First-principles data

| Crystal | Symmetry | Case | Method | Remark | Result |
|---|---|---|---|---|---|
| NbMnPt2 | I4/mmm, no. 139 | - | DFT-PBEsol | not the ground state | lowest optical phonon at the zone centre (negative if imaginary) 113.0 cm⁻¹ |
| Pt2Mo-type MoNi2 | - | biaxial ε∥ = -1.5%, (001) plane | DFT-HSE06 | - | lowest optical phonon at the zone centre (negative if imaginary) 167.1 cm⁻¹ |
| Pd2CuSn4 | R-3m, no. 166 | under 1 GPa | DFT-PBEsol | - | lowest optical phonon at the zone centre (negative if imaginary) 54.35 cm⁻¹ |
| TaNbGe | Fmmm, no. 69 | -1% uniaxial strain parallel to [001] | DFT-HSE06 | - | lowest optical phonon at the zone centre (negative if imaginary) 29.36 cm⁻¹ |
| Heusler MnCo2Si | Fm-3m | +1% biaxial strain in the (001) plane | DFT-HSE06 | - | lowest optical phonon at the zone centre (negative if imaginary) 265.5 cm⁻¹ |
| SnGe5Si2 | Amm2, no. 38 | - | GFN1-xTB (tight binding) | - | lowest optical phonon at the zone centre (negative if imaginary) 33.80 cm⁻¹ |
| SrPdPt2O6 | Cmmm, no. 65 | biaxial ε∥ = +1.5%, (100) plane | DFT-HSE06 | - | lowest optical phonon at the zone centre (negative if imaginary) 112.6 cm⁻¹ |
| In2AlGaB2Sb6 | P1, no. 1 | - | DFT-r2SCAN | - | lowest optical phonon at the zone centre (negative if imaginary) 46.28 cm⁻¹ |
| Cd2HgZn3Te6 | P3m1 | - | PET-OMat-S (machine-learned potential) | - | lowest optical phonon at the zone centre (negative if imaginary) 18.32 cm⁻¹; mean lattice thermal conductivity at 300 K 1.867 W/(m K); lattice thermal conductivity across the c axis at 300 K 2.108 W/(m K); lattice thermal conductivity along the c axis at 300 K 1.387 W/(m K); mean lattice thermal conductivity at 300 K with a single isotope of each element 1.890 W/(m K) |
| Pt7Mg | Fm-3m, no. 225 | - | PET-OMat-S (machine-learned potential) | - | lowest optical phonon at the zone centre (negative if imaginary) 80.95 cm⁻¹ |
| SnZn3Se2Te2 | Amm2, no. 38 | - | PET-OMAD-S (machine-learned potential) | - | lowest optical phonon at the zone centre (negative if imaginary) 33.58 cm⁻¹ |
| Cs2TiSe3 | Cmcm, no. 63 | - | DFT-r2SCAN | - | lowest optical phonon at the zone centre (negative if imaginary) 30.93 cm⁻¹ |